Crystal & Symmetry & System & Theory & Remark & Result & expt. \\
\hline
Zn$_{2}$HgSeTe$_{2}$ & I$\bar{4}$m2, no. 119 & Al$_\text{Hg}$ defect, 1 out of 5 & GGA-PBEsol & - & lattice constant a 4.286 Å; mean distance from the doped site to its 4 nearest neighbours 2.645 Å; change in volume per atom -0.179 % & - \\
rocksalt titanium nitride & - & - & DFT-LDA & doubtful: it includes the strain energy of another functional's geometry & formation energy -2.19 eV/atom & formation enthalpy -336 kJ/mol, or -1.74 eV/atom (NaCl type, 298 K) \\
Si (silicon) & P$\bar{3}$m1, no. 164 & - & GGA-PBEsol & - & calculated widest gap near the Fermi level 0.326 eV; calculated gap between filled and empty levels 0.326 eV & Si (diamond structure, Fd-3m): band gap 1.1 eV (0 K) \\
TiNbAl6 & C2/m & neutral Al vacancy (next to 8 Al, 3 Nb and 1 Ti), 24-atom cell, from the pure elements & SCAN & doubtful: it includes the strain energy of another functional's geometry & formation energy 2.94 eV & - \\
Fe-Pt-Ni compound FePt$_{2}$Ni & P4/mmm, no. 123 & (110) surface plane, d$_{slab}$ = 7.7 Å & GGA-PBE & - & mean distance to the nearest neighbour 2.617 Å; distance between the film's outermost nuclei 5.692 Å; shortest distance between two atoms 2.601 Å & - \\
PtSeTe & P3m1, no. 156 & (11$\bar{2}$0) surface plane, d$_{slab}$ = 9.8 Å & GGA-PBEsol & - & density of states within about 0.2 eV of the Fermi level 0.291 states/eV per atom & - \\
iron cobalt nitride (FeCoN) & Pmn2$_{1}$, no. 31 & (100) surface plane, d$_{slab}$ = 7.0 Å & GGA-PBE & - & density of states within about 0.2 eV of the Fermi level 1.044 states/eV per atom; spin polarisation near the Fermi level -39.69 %; largest spin moment on one atom 2.374 μB & - \\
Sn$_{4}$Ge$_{2}$HfSiO$_{16}$ & Fmmm, no. 69 & Vac$_\text{Sn}^{0}$ defect (site 1 of 2), 24-site supercell & r²SCAN & - & net spin moment of the cell 4 μB; largest spin moment on one atom 0.422 μB & - \\
scandium indium nitride (Sc$_{4}$InN$_{5}$) & C2/m, no. 12 & (100) surface plane, d$_{slab}$ = 4.6 Å & PET-MAD-S 1.6 (machine-learned potential) & - & surface energy 3.56 J/m2 & - \\
HfZrSe$_{2}$Te$_{2}$ & P2/m, no. 10 & I$_\text{Te}$ defect, 1 out of 8 & r2SCAN+rVV10 & doubtful: it includes the strain energy of another functional's geometry & substitution energy -0.44 eV & - \\
gahnite (zinc aluminate) & - & H$_\text{i}^{0}$ defect, 28-site supercell & GGA-PBE & - & net spin moment of the cell 1 μB; largest spin moment on one atom 0.283 μB & - \\
lanthanum lutetium oxide (La$_{3}$LuO$_{6}$) & Cm, no. 8 & - & GGA-PBE & doubtful & hole mass (harmonic mean over directions) 1.341 m_e & - \\
tungsten molybdenum telluride (WMoTe$_{4}$) & P$\bar{6}$m2, no. 187 & As$_\text{Te}$ defect (next to 3 Mo), 1 out of 16 & DFT-LDA & - & calculated widest gap near the Fermi level 0.403 eV; calculated gap between filled and empty levels 0.000 eV & - \\
AgInPCl & Cm & Mg substituting for In, under +4.5% of biaxial strain in the (10-10) plane (on the ordered crystal's own axes), 11.1% Mg & GGA-PBE & doubtful & net spin moment of the cell 0.481 μB; largest spin moment on one atom 0.066 μB & - \\
cadmium zinc sulfide (Cd$_{2}$ZnS$_{3}$) & P3m1, no. 156 & Al$_\text{Zn}$ defect (site 1 of 2), 1 out of 6 & GGA-PBE & - & substitution energy 0.41 eV & - \\
InGa$_{3}$Se$_{3}$S & P3m1, no. 156 & Se$_\text{S}^{0}$ defect, relative to the pure elements, supercell of 32 atoms & PBE+D3(BJ) & - & formation energy 0.23 eV & - \\
Ti$_{3}$CN$_{2}$ & P$\bar{3}$m1, no. 164 & (10$\bar{1}$0) surface plane, d$_{slab}$ = 10.5 Å & GGA-PBE & - & density of states within about 0.2 eV of the Fermi level 0.406 states/eV per atom & - \\
GeSi$_{2}$N$_{4}$ & Cc, no. 9 & H$_\text{i}^{0}$ defect, 28-site supercell & GGA-PBEsol & - & largest shift of a host atom 0.127 Å & - \\
CdSiBi$_{2}$ & I$\bar{4}$2d, no. 122 & (110) surface plane, d$_{slab}$ = 4.6 Å & GGA-PBEsol & - & ionization energy 4.60 eV & - \\
3C-SiC & F-43m & (110) surface, 7.7 Å film, hydrogen-capped & GGA-PBEsol & - & ionization energy 5.02 eV & - \\
GeBiSbSe$_{4}$ & R3m, no. 160 & Vac$_\text{Bi}^{0}$ defect, relative to the pure elements, supercell of 28 atoms & DFT-LDA & - & formation energy 1.81 eV & - \\
CCTO (calcium copper titanate) & - & Fe$_\text{Ti}$ defect, doped with 12.5% iron & GGA-PBE & doubtful & net spin moment of the cell 5.926 μB; largest spin moment on one atom 1.387 μB & - \\
aluminum indium oxide (AlInO$_{3}$) & R3c, no. 161 & Vac$_\text{O}^{0}$ defect, 40-site supercell & DFT-LDA & - & mean outward shift of the defect site's first shell of neighbours -0.025 Å; largest shift of a host atom 0.399 Å & - \\
WMoSSe3 & P3m1 & neutral Se vacancy (site 2 of 3), 24-atom cell, from the pure elements & MACE-MPA-0+D3(BJ) (machine-learned potential) & - & formation energy 2.80 eV & - \\
CdHgSTe & R3m, no. 160 & (11$\bar{2}$0) surface plane, d$_{slab}$ = 4.4 Å & r²SCAN & - & surface energy 0.16 J/m2 & - \\
HgGeSb$_{2}$ & R3m, no. 160 & (11$\bar{2}$0) surface plane, d$_{slab}$ = 9.0 Å & GGA-PBEsol & - & calculated band gap 0.00 eV & - \\
ZrN (zirconium nitride) & P6$_{3}$/mmc, no. 194 & (10$\bar{1}$0) surface plane, d$_{slab}$ = 5.5 Å & GGA-PBEsol & - & surface energy 2.28 J/m2 & - \\
NbMo2WS3Se5 & Pm & - & LDA+SOC & - & calculated band gap 0.00 eV & - \\
InGaAlP3 & Cm & neutral In-on-P antisite (next to 2 Al, 1 Ga and 1 In), under +1.6% of biaxial strain in the (100) plane (on the ordered crystal's own axes), 36-atom cell, from the pure elements & GGA-PBEsol & - & formation energy 3.35 eV & - \\
scandium gallium nitride (Sc$_{2}$GaN$_{3}$) & P$\bar{3}$m1, no. 164 & (10$\bar{1}$0) surface plane, d$_{slab}$ = 5.4 Å & GGA-PBEsol & - & ionization energy 5.25 eV & - \\
rocksalt barium sulfide & Fm$\bar{3}$m, no. 225 & (110) surface plane, d$_{slab}$ = 11.4 Å & GGA-PBEsol & - & ionization energy 3.73 eV & BaS (cubic, Fm-3m): ionisation energy 4.9 eV (298 K, photoelectric threshold) \\
zinc-blende CdTe & F-43m & (110) surface, 11.4 Å film & revPBE & doubtful: it includes the strain energy of another functional's geometry & surface energy 0.13 J/m2 & - \\